Calculated properties

Formula, Case, Method, Remark, Result
"Ni(CO)4/NiAl(110), clean surface", "non-dissociative adsorption, θ = 1.08 nm⁻²", rev-vdW-DF2, "the same calculation in r2SCAN+rVV10 missed its lab check; partly dissociated, with a bond stretched by over 18%; at best metastable, as a reacted form is lower in r2SCAN+rVV10", adsorption energy (negative if bound) -1.72 eV
clean Si(111)-2×2 with adatoms, "reaction SiH3Cl(g) → SiH2Cl* + H* (dissociative adsorption; SiH2Cl goes to the Si rest atom and H to the Si adatom) at an adatom and the nearest rest atom (bare Si and bare Si), cell area 1.54 nm²", r2SCAN+rVV10, not checked against measurements, adsorption energy before reaction (negative if bound) -0.36 eV; reaction energy (from the separated reactants to the product) -2.00 eV
reaction Ru(Me-amd)2(CO)2(g) + 5 CH3CH2OH(g) → Ru(s) + 5 CH3CHO(g) + 2 CH2CO(g) + 2 N2(g) + 6 CH4(g), "Me-amd: N,N'-dimethylacetamidinate", CCSD(T) with measured sublimation enthalpies, -, reaction enthalpy at 298 K 0.82 eV
pyrrole adsorbed on bare W(110), "non-dissociative adsorption, θ = 0.88 nm⁻²", r2SCAN+rVV10, this method missed its lab check, adsorption energy (negative if bound) -2.74 eV
Σ67 (337)[1-10] symmetric tilt grain boundary in rock-salt TaC, -, r2SCAN + Landauer transport, this method missed its lab check on pure metals' clean boundaries; may not be converged, specific resistance 1.83 fΩ m²; mean electron reflection probability 66.6 %; Landauer conductance per area 0.3650 ×10¹⁵ S/m²
an isolated pair of neutral S and Pd atoms, "lowest electronic state found, classical scattering by the repulsive part of the potential, by centre-of-mass energy", scalar-relativistic LDA, not checked against measurements, momentum-transfer cross section (at 100 eV) 3.61 Å²; momentum-transfer cross section (at 300 eV) 2.31 Å²; momentum-transfer cross section (at 1000 eV) 1.22 Å²; momentum-transfer cross section (at 3000 eV) 0.594 Å²
4H-silicon carbide, "sodium incorporated on the silicon sublattice (Na_Si), 2a site, CN = 4 (C), d_avg = 1.88 Å", DFT-r2SCAN, -, Bader charge of the Na atom (defect charge 0) 0.78 e; Bader charge of the Na atom (defect charge -1) 0.78 e; Bader charge of the Na atom (defect charge -2) 0.78 e; Bader charge of the Na atom (defect charge -3) 0.78 e
amorphous SiO2 of low density, "reaction Si-O + HF → Si-F + H-O of one molecule with one Si-O bond, at one 1.61 Å bond picked as typical, with the attacked Si bonded to 4 O, and the leaving O to 2 Si at an angle of 146° to the bond", r2SCAN on r2SCAN+rVV10 geometries, the same calculation in r2SCAN+rVV10 missed its lab check on reaction energies; the glass is a bond-switching model; the attacked bond doesn't fully break, "reaction energy (from the free gas and the empty glass, negative if favourable) 0.34 eV"
splitting of Si(OSiH3)2F-OSiH3 (model cluster for SiO2) at its Si–O bond by aqueous HF with two etchant molecules taking part, "extra explicit H2O: 3, etchant: 1 mol/L, preassociated, mechanism: associative", ωB97M-V/SMD//B3LYP-D4, this method missed its lab check, electronic energy of the product complex relative to the separated reactants -62.3 kJ/mol
a-InGaZnO4 obtained at a quenching rate of 3 K ps⁻¹, "H atom (neighbours Zn at 1.81 Å (which has 4 O), Zn at 1.88 Å (4 O); nearest O at 2.45 and 2.47 Å) with the most spin in its sphere at interstitial H (charge 0; as H on metal; nearest metals Zn at 1.8 Å, Zn at 1.9 Å, In at 2.5 Å, Ga at 2.8 Å and Zn at 3.4 Å)", LAK on r2SCAN geometries, a learned potential made the glass; the structure isn't a minimum in HSE06; this form is never the stable one in HSE06, isotropic ¹H hyperfine coupling 817 MHz; principal ¹H hyperfine value (smallest in size) 814 MHz; principal ¹H hyperfine value (middle in size) 817 MHz; principal ¹H hyperfine value (largest in size) 818 MHz
clean (110) surface of copper, "recoil ejection of Cu from the surface, kick 25° from the outward normal at a random open azimuth to the Cu atom, which has 7 Cu-Cu bonds to the surface and is outermost, 0.72 nm² cell at 0 K", r2SCAN molecular dynamics, not checked against measurements, outward kinetic energy left to the Cu once it has escaped (estimated after a recoil of 6.516 eV) 0.08 eV; outward kinetic energy left to the Cu once it has escaped (estimated after a recoil of 6.874 eV) 0.41 eV
the gas-phase dissociative ionization e⁻ + GeMe3(vinyl) → GeMe3 + C2H3⁺ + 2 e⁻, -, B2GP-PLYP-D3(BJ)//ωB97X-D3(BJ), not checked against measurements, thermochemical threshold energy at 0 K 12.38 eV
"In-Ga-Zn oxide (amorphous, 2:1:1 metal atomic ratio)", "In atom (bonded to 6 O; 3.84 Å from the defect) at an O vacancy holding one H (charge -1; as H on metal; the missing O was bonded to 1 In, 1 Ga and 1 Zn; nearest metals Zn at 1.9 Å, In at 2.2 Å, Ga at 2.4 Å, Ga at 3.0 Å and Ga at 3.4 Å)", LAK on r2SCAN geometries, "such values missed their lab check, which had only other elements; a learned potential made the glass; metals trap two of the electrons, and in HSE06 such forms are almost never as stable as charge +1; includes a lasting rearrangement of the glass", quadrupole coupling C_Q of ¹¹⁵In -252 MHz
interstitial O in a stack of amorphous SiO2 between TiN(001) electrodes with 1.7 more O per nm², "1.8 Å from the electrode's outer plane at interface 2, 8.6×10¹³ per cm²", DFT-PBEsol, one site in one model; only its sign was checked against measurements, shift of the electron barrier (positive if the effective work function rises) 0.12 eV
scandium-doped wurtzite GaN (16.7% of cation sites), "σ = 0, single SQS configuration, Ga40Sc8N48", DFT-HSE06, the same calculation in r2SCAN+rVV10 missed its lab check, optical permittivity perpendicular to c 5.24; optical permittivity along c 5.38
"Br_Zr in ZrSi2(021) (Si-terminated, site depth 4.3 Å)", "axes c < a < b, Br relaxes off the site", rev-vdW-DF2, "this method missed its lab check on pure metals; metastable, as a structure with a displaced host atom lies lower; reference state: a host atom moved far off its site", "segregation energy (from the like site 4.6 Å deep, negative if this site is favored) 0.77 eV"
Ruddlesden-Popper Ba2ZrO4, "(001) film at +2% biaxial strain, space group P42/ncm", DFT-PBEsol, not checked against measurements, "lowest zone-center optical phonon (28-atom cell, no LO-TO splitting) 51 cm-1; highest zone-center optical phonon (28-atom cell, no LO-TO splitting) 709 cm-1"
orthorhombic HfO2(100) film on an amorphous Al2O3 substrate, O atom (bonded to 4 Al at 1.78 to 2.03 Å; 1.5 Å into the amorphous Al2O3 from the interface) in a stack, HSE06 ΔSCF, atoms' shifts narrowly missed their lab check; one small model of the interface; the band offset between the layers probably has the wrong sign, core-level O 1s binding-energy shift (relative to the mean line inside the orthorhombic HfO2) 0.43 eV
amorphous TiO2 with 4.1×10¹⁴ OH/cm², "tetrakis(dimethylamido)hafnium adsorbed on a full inhibitor layer of 3-hexyne (bound by hexyne + H* → C6H11*; 2.7 per nm²), less one molecule per cell,, 10 Pa gas pressure, 1.46 nm² cell", transition-state theory on r2SCAN+rVV10, not checked against measurements; it binds more strongly between the inhibitors; one patch of a glass that a learned potential made; rates may be too high at low temperature; with estimated vibrations, "log10 of the equilibrium fractional coverage by the intact molecule, ignoring reactions (250 °C) -7.5"
adsorbate-free Rh(111), "O atom (in CO; bonded to C; one of 2 alike) of reacted dicobalt hexacarbonyl tert-butylacetylene (split into C10H10Co2O4 (on Rh) and 2 × CO (on Rh)), adsorbate coverage of 1.01 per nm²", r2SCAN ΔSCF on r2SCAN+rVV10 geometries, not checked against measurements; other products may be lower, "core-level O 1s binding-energy shift (relative to O bonded to C in gaseous CCTBA, after adding the adsorbate-free surface's work function) -4.06 eV; initial-state part of the O 1s shift (relative to O bonded to C in gaseous CCTBA, after adding the adsorbate-free surface's work function) -1.12 eV; final-state (screening) part of the O 1s shift (relative to O bonded to C in gaseous CCTBA, after adding the adsorbate-free surface's work function) -2.94 eV"
fragmentation pathway [GaHBr]⁺ → GaBr + [H]⁺ (gas phase), -, ωB97M-V//ωB97X-D3(BJ), not checked against measurements, dissociation energy at 0 K 7.03 eV
Si-rich a-SiN:H with 13 at.% H (Si52N56H16 model), "reaction Si-N + H2O → Si-OH + H-N of one molecule with one Si-N bond, lowest value found among bonds of this type", r2SCAN+rVV10, "barely checked against measurements; the glass is a bond-switching model; probably about 0.2 eV too low, to judge by coupled cluster on molecules", transition-state energy (relative to the free gas and the empty glass) -0.21 eV
amorphous In-Ga-Zn oxide (In:Ga:Zn = 4:1:1), "O atom (bonded to 1 Ga and 3 Zn; 3.29 Å from the defect) at an O vacancy (charge +2; the missing O was bonded to 1 In, 1 Ga and 2 Zn; nearest metals In at 2.3 Å, Zn at 2.4 Å, Zn at 2.5 Å, Ga at 3.1 Å and Zn at 3.2 Å)", LAK on r2SCAN geometries, such values missed their lab check; a learned potential made the glass; includes a lasting rearrangement of the glass, quadrupole coupling C_Q of ¹⁷O 1.95 MHz
gas-phase ion-pair formation e⁻ + ZnEtF → ZnEt⁺ + F⁻ + e⁻, -, B2GP-PLYP-D3(BJ)//ωB97X-D3(BJ), not checked against measurements, thermochemical threshold energy at 0 K 9.02 eV